DFT results

- monoclinic BaAsF (C2/m, No. 12): HSE06 hybrid DFT N(E) within ~0.2 eV of E_F 0.084 states/eV per atom
- tetragonal Mg3Rh2Cu (P4/mmm, No. 123), (110)-oriented surface, 8.9-Å-thick slab: optB88-vdW N(E) within ~0.2 eV of E_F 0.500 states/eV per atom
- tetragonal Zr3TiRh4 (P4/mmm, No. 123): TM N(E) within ~0.2 eV of E_F 1.088 states/eV per atom
- trigonal Cs2BiF6 (P-3m1, No. 164), (10-10)-oriented surface, 11.2-Å-thick slab: r2SCAN+SOC (remark: doubtful: the average over energy may be far from the value at the Fermi level itself, and can even change the other way) N(E) within ~0.2 eV of E_F 0.561 states/eV per atom